{"compound": "tetragonal O8SnTiZr2", "space_group": "I-42m", "method": "DFT (PBE)", "formation energy per atom [eV/atom]": -2.78}
{"compound": "hexagonal C3N3Ru2Ta4", "space_group": "P-62m", "method": "PBE+rVV10L", "formation energy per atom [eV/atom]": -0.43}
{"compound": "PbMoCSn", "space_group": "Pmm2", "method": "r2SCAN meta-GGA", "remark": "doubtful: it includes the strain energy of another functional's geometry", "formation energy per atom [eV/atom]": 0.76}
{"compound": "trigonal ordered W0.5Mo0.5N", "space_group": "P-3m1", "method": "PET-OMat-S (machine-learned potential)", "formation energy per atom [eV/atom]": -0.38}
{"compound": "tetragonal ordered MgS0.25Te0.75", "space_group": "P-4m2", "method": "PBEsol+D3(BJ)", "remark": "doubtful: it includes the strain energy of another functional's geometry", "formation energy per atom [eV/atom]": -0.90}
{"compound": "PbScO3", "space_group": "Pm-3m", "method": "DFT (PBE)", "formation energy per atom [eV/atom]": -1.98}
{"compound": "cubic mercury(II) phosphide (Hg3P2)", "space_group": "Pn-3m", "method": "DFT (PBEsol)", "formation energy per atom [eV/atom]": 0.39}
{"compound": "cubic AgLiS", "space_group": "F-43m", "method": "MACE-MPA-0 (machine-learned potential)", "formation energy per atom [eV/atom]": -0.68}
{"compound": "trigonal Al3B3N4P2", "space_group": "P3m1", "method": "DFT-LDA", "remark": "doubtful: it includes the strain energy of another functional's geometry", "formation energy per atom [eV/atom]": -0.24}
{"compound": "Sr2ZrPbO6", "space_group": "I4/m", "method": "DFT (PBEsol)", "formation energy per atom [eV/atom]": -2.56}
{"compound": "trigonal AuInSn2", "space_group": "P-3m1", "method": "DFT (PBEsol)", "formation energy per atom [eV/atom]": -0.11}
{"compound": "tetragonal O6RuSr2Zr", "space_group": "I4/m", "method": "DFT (PBEsol)", "formation energy per atom [eV/atom]": -2.67}